Computed values

| Formula | Case | Theory | Remark | Result |
|---|---|---|---|---|
| o-HfO2 (Pca2₁, polar) | (011) film, biaxial strain ε = +1%, lowest-lying unconstrained +P to −P path found, 32 f.u. | r2SCAN+rVV10 | not checked against measurements; the saddle is unconfirmed | energy barrier for polarization reversal 29.3 meV per formula unit |
| o-Hf0.5Zr0.5O2 (Pca2₁, polar) | unstressed, a single quasi-random Hf16Zr16O64 supercell, uniform P reversal in which polar and spacer layers trade places | r²SCAN | not checked against measurements; another path to the same state is lower | energy barrier for polarization reversal 70.1 meV per formula unit |
| polar orthorhombic (Pca21) Hf0.5Zr0.5O2 with Y on 6.25% of the cation sites and compensating vacancies on 1.56% of the O sites | ε = 0% (biaxial), (111) film, Hf15Zr15Y2O63 SQS supercell, uniform P reversal, spacer and polar layers trading places | HSE06 on r2SCAN+rVV10 geometries | not checked against measurements | energy barrier for polarization reversal 45.8 meV per formula unit |
| polar orthorhombic (Pca21) Hf0.5Zr0.5O2 with La on 3.12% of the cation sites and Ta on 3.12% of the cation sites | stress-free, one quasi-random Hf15Zr15LaTaO64 cell, uniform polarization reversal with the polar and spacer layers swapping roles | r2SCAN+rVV10 | not checked against measurements; another path to the same state is lower | energy barrier for polarization reversal 82.5 meV per formula unit |
| wurtzite ZnO with Mg on 50% of the cation sites, with the dopants filling whole columns along c | stress-free, Zn24Mg24O48 cell, uniform polarization reversal through the layered hexagonal structure | HSE06 on r2SCAN+rVV10 geometries | not checked against measurements | energy barrier for polarization reversal 52.0 meV per formula unit |
| wurtzite AlN doped with 8.33% B on the cation sites | biaxially strained (0%) (0001) film, single Al44B4N48 SQS, coherent polarization reversal through the layered hexagonal phase | r2SCAN+rVV10 | not checked against measurements | energy barrier for polarization reversal 399.9 meV per formula unit; energy of the polarization-reversed state with respect to the starting state, for a fixed dopant arrangement 0.0 meV per formula unit |
| wurtzite AlN doped with 50% Lu on the cation sites | σ = 0, Al24Lu24N48 SQS (one configuration), lowest path found for P reversal of 48 f.u., no constraint on the path | HSE06 on r2SCAN+rVV10 geometries | not checked against measurements | energy barrier for polarization reversal 39.4 meV per formula unit |
| vacancy-compensated Be-doped wurtzite GaN (Be on 18.8% of cation sites, vacancies on 6.25% of N sites) | stress-free, single Ga39Be9N45 special quasirandom structure, collective polarization reversal through the hexagonal-BN-like intermediate | r²SCAN | not checked against measurements | energy barrier for polarization reversal 414.5 meV per formula unit; energy of the polarization-reversed state with respect to the starting state, for a fixed dopant arrangement 27.9 meV per formula unit; ferroelectric polarization Ps along c, half of the total reversal 2P_s 124.9 μC/cm2 |
| wurtzite Al0.75Sc0.25N doped with 25% Ga on the cation sites | σ = 0, Al24Sc12Ga12N48 SQS (one configuration), lowest path found for P reversal of 48 f.u., no constraint on the path | DFT-LDA | not checked against measurements | energy barrier for polarization reversal 81.7 meV per formula unit |
| polar orthorhombic (Pca21) ZrO2 with Si on 6.25% of the cation sites | (111) film at +1% biaxial strain, one quasi-random Zr30Si2O64 cell, uniform polarization reversal through the tetragonal structure | r2SCAN+rVV10 | not checked against measurements; the polar phase is strongly distorted | energy barrier for polarization reversal 27.5 meV per formula unit; energy of the polarization-reversed state with respect to the starting state, for a fixed dopant arrangement 13.1 meV per formula unit; ferroelectric polarization Ps along c, half of the total reversal 2P_s 40.9 μC/cm2; out-of-plane spontaneous polarisation 23.6 μC/cm2 |
| wurtzite AlN doped with 16.7% Yb on the cation sites | stress-free, single Al40Yb8N48 special quasirandom structure, collective polarization reversal through the hexagonal-BN-like intermediate | GGA-PBEsol | not checked against measurements | energy barrier for polarization reversal 172.7 meV per formula unit; energy of the polarization-reversed state with respect to the starting state, for a fixed dopant arrangement 3.0 meV per formula unit; ferroelectric polarization Ps along c, half of the total reversal 2P_s 120.1 μC/cm2 |
| polar orthorhombic (Pca21) HfO2 with Sr on 3.12% of the cation sites and compensating vacancies on 1.56% of the O sites | (111) film at +2% biaxial strain, one quasi-random Hf31SrO63 cell, lowest unconstrained path found for polarization reversal in 32 formula units | DFT-LDA | not checked against measurements; the path passes a structure below both polar states | energy barrier for polarization reversal 30.9 meV per formula unit |
| w-AlN with 50% Sc on the cation sublattice, ordered as complete columns parallel to c | zero stress, Al24Sc24N48 supercell, lowest-energy unconstrained polarization switching path found for 48 formula units | r2SCAN+rVV10 | not checked against measurements | energy barrier for polarization reversal 33.6 meV per formula unit |
| charge-compensated Gd/Ce co-doped polar orthorhombic ZrO2 (Pca2_1) with Gd on 6.25% and Ce on 3.12% of cation sites and vacancies on 1.56% of O sites | 0 GPa, one Zr29Gd2CeO63 quasirandom supercell, spatially uniform +P to −P switching, tetragonal pathway | GGA-PBEsol | not checked against measurements | energy barrier for polarization reversal 30.2 meV per formula unit; energy of the polarization-reversed state with respect to the starting state, for a fixed dopant arrangement 24.1 meV per formula unit; ferroelectric polarization Ps along c, half of the total reversal 2P_s 45.0 μC/cm2 |
| polar orthorhombic (Pca21) ZrO2 with Al on 6.25% of the cation sites and compensating vacancies on 1.56% of the O sites | (111) film at -1% biaxial strain, one quasi-random Zr30Al2O63 cell, uniform polarization reversal with the polar and spacer layers swapping roles | HSE06 on r2SCAN+rVV10 geometries | not checked against measurements; the polar phase is strongly distorted | energy barrier for polarization reversal 18.0 meV per formula unit |
| wurtzite-type ZnO | (0001) layer under equibiaxial strain of +3%, domain-wall-free polarity inversion through the h-BN-like layered structure | r2SCAN+rVV10 | not checked against measurements | energy barrier for polarization reversal 108.8 meV per formula unit |